Calculated properties

Crystal	Space group	Case	Method	Remark	Result
tetragonal Hf2Pd2In intermetallic	#127	(210) surface	r²SCAN	-	work function φ 4.34 eV
Ta24W7Cu	Fm-3m	dilute Cu solute	r²SCAN	with the Cu on Ta	impurity solution enthalpy 0.65 eV; dopant solution energy at the solubility limit 0.65 eV; ΔV per solute atom -4.9 Å³